crystal; symmetry; system; theory; remark; result
α-cristobalite SiO2(101) with 4.9 F per nm²; -; "C atom (bonded to 3 H and Si; one of 3 alike) of intact adsorbed SiMe3(NMe2), coverage 0.61 per nm²"; r2SCAN+rVV10; -; "d(C–H) 1.09 Å; d(C–Si) 1.86 Å; height above the topmost non-hydrogen atom of the adsorbate-free surface 1.1 Å"
unsupported 3-cation-layer (001) slab cleaved from ferroelectric o-Hf0.5Zr0.5O2 (Pca21); -; polar axis c, Hf and Zr in alternate planes, bare; HSE06 on r2SCAN+rVV10 geometries; "not checked against measurements; it may have no barrier to the lower form; only metastable; the k-mesh can miss a band edge"; "ionization energy at the positive polar face 5.40 eV; IE of the P⁻ face 7.98 eV; P+ surface electron affinity 2.07 eV; E_ea (negatively polarised face) 4.64 eV; computed E_g (counting any surface states) 3.34 eV"
cobalt–copper neutral-atom pair in isolation; -; lowest electronic state found, relative to the separate atoms; scalar-relativistic MP2; not checked against measurements; "V(r = 1.6 Å) 3.274 eV; V(r = 1.8 Å) -0.094 eV; V(r = 2 Å) -1.424 eV"
Ir(CH2CHCH2)2(CH2CHCH) adsorbed on Si-terminated IrSi(011) (axes b < a < c); -; -; rev-vdW-DF2; -; "adsorbate net charge from Bader charge analysis -2.31 e; Δφ on adsorption at 1.57 nm² per adsorbate -0.75 eV; harmonic ν_max of the adsorbate 3105 1/cm"
one Ti atom on free-standing monolayer h-BN with a four-atom hole (one N and its three neighbours) whose 6 rim atoms are replaced by O; -; -; RPBE on r2SCAN+rVV10 geometries; not checked against measurements; barrier to cross the sheet from its landing position 0.28 eV
metallic rhodium; Fm-3m; Cu solute–vacancy exchange jump into a neighboring Rh site, 2.69 Å jump with fractional vector 0, 0.5, 0.5; r2SCAN + a wind-force scattering model; "this method missed its lab check; the calculated sign isn't robust; its sign is often wrong in transition metals"; K (= Z*_w·ρ, j ∥ jump direction, negative along the electron flow) 4 μΩ-cm
ordered PbZr0.5Ti0.5O3; R3m; As_i center; HSE; "a lower state may be missing; the guest may have taken a host atom's site; the host's gap is unsure; this method missed its lab check"; "ε(+/3-) − E_v 2.66 eV; E_c − ε(+/3-) 1.27 eV"
xenon–hafnium neutral-atom pair in isolation; -; lowest electronic state found, classical scattering by the repulsive part of the potential, by centre-of-mass energy; scalar-relativistic ωB97M-V; not checked against measurements; "momentum-transport cross section for collisions at 100 eV 6.06 Å²; momentum-transport cross section for collisions at 300 eV 3.77 Å²; momentum-transport cross section for collisions at 1000 eV 2.11 Å²; momentum-transport cross section for collisions at 3000 eV 1.18 Å²"
the gas-phase dissociation ZnCl(hmds)⁺ → Zn(hmds) + Cl⁺; -; hmds: bis(trimethylsilyl)amido; ωB97M-V//ωB97X-D3(BJ); not checked against measurements; reaction energy for dissociation at 0 K 9.33 eV
amorphous In2O3 containing an H_i defect; -; 180-atom sample no. 7, Fermi level at the conduction band minimum, against ½H2; DD-PBE0; "a learned potential made the glass; not checked against measurements"; formation energy E_f at the most favorable site for charge -1, with the -1 state restricted to the hydride 0.95 eV
AlMe2Cl adsorbed on Si(100)-(2×1), with one F on each dimer atom; -; coverage 0.85 per nm², intact; r2SCAN+rVV10; at best metastable, as a reacted form is lower in r2SCAN+rVV10; "shortest Al_ads–F_surf bond distance 1.96 Å; maximum adsorption-induced Al–Cl bond length change 0.090 Å"
gas-phase CHF2O fragmenting into CHF2 and atomic oxygen; -; parent molecule: difluoromethoxy radical; PBE0-D3(BJ)//ωB97X-D3(BJ); not checked against measurements; BDE(0 K) 4.26 eV
CH2 adsorbed on bare monoclinic ZrO2(-111); -; coverage 0.75 per nm², intact; r2SCAN+rVV10; -; "Q_Bader(adsorbate), net 0.11 e; adsorbate-induced shift of the vacuum level 0.00 eV; unsigned net spin moment of the adsorbate by Hirshfeld population analysis 0.00 μ_B"
Zn-Hf co-doped wurtzite GaN with 8.33% Zn and 8.33% Hf on the cation sites; -; stress-free, one quasi-random Ga40Zn4Hf4N48 cell; r²SCAN; not checked against measurements; "lattice parameter a 3.227 Å; unit-cell dimension along the c axis 5.203 Å"
cubic yttrium(III) oxide; Ia-3; Ag_Y center, on the 8a site with 6 O neighbours at a mean 2.28 Å; r2SCAN with HSE06 band edges; "less sure for a partly filled d or f shell; the host's gap may be too narrow"; "ε(-/2-) − E_v 2.65 eV; E_c − ε(-/2-) 3.00 eV"
HCl-induced splitting of YF2(H2O)-OY(OH)2(H2O) (Y2O3 model cluster) at its Y–O bond under aqueous conditions; -; 3 further explicit waters, etchant at 1 mol/L, its parts already together, a path on which the metal first binds the new group; ωB97M-V/SMD//B3LYP-D4; "this method missed its lab check; includes the metal's uptake of water; the metal may hold too few waters; forms with a further bridge, which can be much lower, were left out"; "ΔG of the reactant complex vs. separated reactants (25 °C) -141.9 kJ/mol; G(TS1) − G(separated reactants) for Y–Cl formation at 25 °C -125.4 kJ/mol; Gibbs energy with respect to the infinitely separated reactants of the intermediate with the bond intact and a new group other than water coordinated to the metal at 25 °C -130.4 kJ/mol; G(product complex) − G(separated reactants) at 25 °C -95.0 kJ/mol"